{"compound": "In9O8", "space_group": "Fm-3m", "method": "r2SCAN, for the best-conducting or the mean polarisation", "remark": "above a zero of ε1 at 1.39 eV that is too damped to count", "energy of the first plasmon for the polarisation of highest conductivity or averaged over polarisations [eV]": 5.62}
{"compound": "Ca2Cu9Au", "space_group": "P-6m2", "system": "(0001) surface", "method": "r2SCAN meta-GGA", "γ_surf [J m-2]": 1.27}